DFT results

| compound | case | method | remark | result |
|---|---|---|---|---|
| dissociation of adsorbed SiF₂CH₃ into adsorbed CH₃ and SiF₂ on the Si-terminated (112) surface of tetragonal MoSi₂ | - | r²SCAN+rVV10//rev-vdW-DF2 | not checked against measurements | reaction energy relative to isolated adsorbed species, without coadsorbate interactions -0.14 eV |
| dissociation of adsorbed cyclo[C(CCH)CHCHCHCH] into cyclo[C(CCH)CCHCHCH]* and H* on Al/Ir-terminated IrAl(110) | - | rev-vdW-DF2 | not checked against measurements | reaction energy relative to isolated adsorbed species, without coadsorbate interactions -0.10 eV |
| SiH₂F(ads) → SiHF(ads) + H(ads) on the Ru(0001) surface | - | optB88-vdW//rev-vdW-DF2 | not checked against measurements; a bond is so stretched that an adsorbate may be little more than its pieces | reaction energy relative to isolated adsorbed species, without coadsorbate interactions -0.17 eV |
| reaction CuI* + Al* → AlI* + Cu* on Cu(111) | - | rev-vdW-DF2 | this method puts whole depositions too far uphill | reaction energy relative to isolated adsorbed species, without coadsorbate interactions -0.18 eV |
| AlH₂I* → AlHI* + H* on Al/Co-terminated CoAl(110) | - | rev-vdW-DF2 | this method puts whole depositions too far uphill | reaction energy relative to isolated adsorbed species, without coadsorbate interactions -0.21 eV |
| the reaction CH2CNCH2* → CH2CN* + CH2* on Si-terminated IrSi(011) (axes b < a < c) | - | r²SCAN+rVV10//rev-vdW-DF2 | not checked against measurements | reaction energy relative to isolated adsorbed species, without coadsorbate interactions -0.55 eV |
| Cu₂O(100) model of the Cu native oxide, with 5.6 bridging OH sites per nm² | reaction C6H11O* + H2 → C6H12O + H* at a full inhibitor layer of 3-hexyne (bound by hexyne + H* → C6H11*; 2.8 per nm²), 1.43 nm² supercell | rev-vdW-DF2//r²SCAN+rVV10 | r2SCAN+rVV10 missed its lab check on layers' densities and losses | reaction energy from the separated reactants to the separated products 0.57 eV |
| bare W(110) surface | reaction WOCl4 → WOCl3* + Cl* at a full inhibitor layer of butanethiol (bound by BuSH → C4H9* + S* + ½ H2; 2.7 per nm²), 1.48 nm² supercell | rev-vdW-DF2//r²SCAN+rVV10 | not checked against measurements; the inhibitors move aside, over an unknown barrier | E(adsorbed products) − E(separated reactants) -2.12 eV |